DFT results

[r²SCAN] WFeB (Pnma): W root mean square displacement (1D RMSD) at 298 K = 0.048 angstrom, Fe root mean square displacement (1D RMSD) at 298 K = 0.053 angstrom, B root mean square displacement (1D RMSD) at 298 K = 0.066 angstrom
[r²SCAN+rVV10] NpLiRbCl6 (P-31c): rubidium phonon band centre = 70 cm^-1, lithium phonon band centre = 231 cm^-1, neptunium phonon band centre = 100 cm^-1, chlorine phonon band centre = 148 cm^-1
[r²SCAN+rVV10 and r²SCAN] In2Zn3Te6 (R3): elastic constant C15 = -0.5 GPa
[r²SCAN+SOC] SnSr4O6 (R-3c), electrons: thermoelectric power (TEP) at 900 K with doping of 1e+18 per cubic centimetre = -509 μV K⁻¹, thermoelectric power (TEP) at 900 K with doping of 1e+19 per cubic centimetre = -313 μV K⁻¹, thermoelectric power (TEP) at 900 K with doping of 1e+20 per cubic centimetre = -136 μV K⁻¹
[r²SCAN] YCa2SbO6 (Pc): maximum phonon wavenumber = 714 cm^-1, ωLO,max at Γ = 714 cm^-1, average phonon frequency = 339 cm^-1, Debye temp. (from avg. phonon frequency) = 650 K, largest phonon DOS gap = 11 cm^-1, zero-point energy = 63.0 meV per atom
[r²SCAN] Ho2CF2 (P-3m1) (remark: without LO-TO splitting): maximum zone-center phonon frequency (no LO-TO splitting) = 562 cm^-1
[r²SCAN] MgAg2SiSe3S (Cm): electron Fröhlich coupling constant = 0.451, polaronic binding energy of a conduction electron = 15 meV, electron effective mass including polaronic renormalisation = 0.21 mₑ, hole Fröhlich parameter αh = 1.06, binding energy E_pol of a hole polaron = 36 meV, hole polaron effective mass = 1.2 mₑ
[r²SCAN] NbNaO2 (P63/mmc): sodium phonon band centre = 247 cm^-1, niobium phonon band centre = 281 cm^-1, oxygen phonon band centre = 466 cm^-1
[r²SCAN+rVV10] SrLa2Se4 (Fd-3m): average on-site force constant of Sr = 74 N/m, average on-site force constant of La = 113 N/m, average on-site force constant of Se = 78 N/m
[r²SCAN] TaTiC2 (P4/mmm): lattice vibrational free energy at 50 K = 76 meV per atom, lattice vibrational free energy at 100 K = 75 meV per atom, lattice vibrational free energy at 200 K = 67 meV per atom, lattice vibrational free energy at 298 K = 53 meV per atom, lattice vibrational free energy at 600 K = -23 meV per atom, lattice vibrational free energy at 1000 K = -179 meV per atom
[r²SCAN] MgIn2S4 (Fd-3m), at 300 K: ω at 50% κph accumulation (100 nm grains) = 56 cm^-1, ω at 90% κph accumulation (100 nm grains) = 184 cm^-1
[r²SCAN+U] CoNbO4 (C2/m): Co root mean square displacement (1D RMSD) at 0 K = 0.033 angstrom, Nb root mean square displacement (1D RMSD) at 0 K = 0.030 angstrom, O root mean square displacement (1D RMSD) at 0 K = 0.053 angstrom